Within r²SCAN+rVV10, thallium incorporated on the lead sublattice in PbAuNaSe2 (P-1, no. 2) (1/6 substitution) is found to have a calculated largest gap near E_F of 0.919 eV and a calculated HOMO-LUMO gap of 0.000 eV. AuCs2H5 (I4mm, no. 107) was studied in PBEsol, where its hole eff. mass (directional harmonic avg.) equals 1.257 m0, its Hill shear modulus equals 5.06 GPa, its aggregate Young's modulus Y (VRH) equals 13.28 GPa, its elastic constant C11 equals 17.86 GPa and its elastic constant C12 equals 7.83 GPa. A neutral iron-on-gallium antisite in GaFeRuMn (R3m, no. 160) (32-atom supercell, referenced to the pure elements) was studied in PBEsol (remark: doubtful), where its defect formation energy equals 1.44 eV. Within r2SCAN, the (010) surface of ScIn2GaN4 (C2/m) (8.0 Å film) is found to have a work function of 4.38 eV. Within LDA+SOC, a (010)-oriented surface of Ti5Ge (Cmmm, no. 65) (6.4 Å thick film) is found to have a DOS near E_F (about ±0.2 eV) of 1.942 states/eV per atom. Within HSE06, a (110)-oriented surface of Heusler SnCuRh2 (8.7 Å thick film) is found to have a work function of 4.68 eV. Within AM05, scheelite YLiF4 is found to have a calculated largest gap near E_F of 8.062 eV and a calculated HOMO-LUMO gap of 8.062 eV. When YLiF4 (I41/a) is measured, the band gap is 10.48 eV. Within r²SCAN+SOC, a (100)-oriented surface of InAg3Ca (I4mm, no. 107) (8.2 Å thick film) (remark: doubtful) is found to have a DOS near E_F (about ±0.2 eV) of 0.498 states/eV per atom. Within r2SCAN, a neutral vacant hafnium site (3-fold site) in Zr2Hf2N3 (R3m, no. 160) (28-atom simulation cell) is found to have a DOS near E_F (about ±0.4 eV) of 0.383 states/eV per atom. In2La6N (Fm-3m, no. 225) was studied in LDA (remark: doubtful: it includes the strain energy of another functional's geometry), where its ΔH_f equals -0.62 eV/atom. Within PBEsol, CuNiSr2P2 (P-6m2, no. 187) is found to have a DOS near E_F (about ±0.4 eV) of 0.432 states/eV per atom. A (110)-oriented surface of AgY2Se (Cmcm, no. 63) (11.7 Å thick film) was studied in r2SCAN, where its work function equals 2.84 eV.